Calculated properties

* bare TiN(100) surface, Zn atom (bonded to 2 C, and to N of the surface) of intact adsorbed ZnMe2, adsorption density 0.86 nm⁻²: PBEsol ΔSCF on r2SCAN+rVV10 geometries (remark: its lab check passed, but had no case like this; its calibration, in a metal, may not carry over) Zn 2p3/2 BE (vs. EF, one-point calibration to experiment) 1021.97 eV
* Ti(NMe2)4 adsorbed on bare rutile TiO2(110), adsorbed as the whole molecule, 0.87 per square nanometre: r2SCAN+rVV10 (remark: partly dissociated, with a bond stretched by over 18%; at best metastable, as a reacted form is lower in r2SCAN+rVV10) shortest bond from adsorbate Ti to surface O 2.18 Å, shortest bond from adsorbate N to surface Ti 2.09 Å, largest Ti-N bond length change, adsorbed minus free molecule 0.397 Å, largest C-N bond length change, adsorbed minus free molecule 0.044 Å, largest C-H bond length change, adsorbed minus free molecule -0.011 Å